First-principles data

Within ωB97X-D3(BJ), the reactant complex of the gas-phase abstraction Ir(acac)(CO)2 + F → Ir(CH3C(O)CHC(CH2)O)(CO)2 + HF (doublet; acac: acetylacetonate) is found to have a C-H distance (bond that the reaction breaks) of 1.10 Å, a C-H Mayer bond order (bond that the reaction breaks) of 0.95, a F-H distance (bond that the reaction forms) of 4.24 Å and a F-H Mayer bond order (bond that the reaction forms) of 0.00.
Within ωB97X-D3(BJ), the transition state of the gas-phase abstraction Cu(dmap)2 + OH → Cu(CH3N(CH2)CH2CH(CH3)O)(dmap) + H2O (singlet path; dmap: 1-dimethylamino-2-propoxide) (remark: spin-contaminated) is found to have a C-H distance (breaking bond) of 1.23 Å, a C-H Mayer bond order (breaking bond) of 0.66, a O-H distance (forming bond) of 1.31 Å and a O-H Mayer bond order (forming bond) of 0.38.